compound, symmetry, method, density of states N(E) averaged over approximately E_F ± 0.4 eV [states/eV per atom], maximum phonon frequency at Γ (simulation cell) [cm⁻¹]
ZrTa₅, P2/m, r²SCAN, 1.338, 180.3